Calculated properties

- TiGa3 in Pm-3m: DFT (r2SCAN) formation energy -0.33 eV per atom
- rhombohedral Cs₂Re₂Se₅ in R3̄c: r2SCAN+rVV10 volume 32.3 Å³ per atom